Calculated properties

Within DFT-HSE06, the (11-20) face of wurtzite mercury(II) selenide [P6_3mc] (8.9 Å thick film) is found to have an ionisation energy of 5.95 eV. Measurements on HgSe (F-43m) find an ionisation energy of 5.8 eV (photoelectric threshold).
Within DFT-PBE, the (010) face of monoclinic Ge3Si2C [Cm] (7.2 Å thick film) is found to have an electron affinity of 4.70 eV.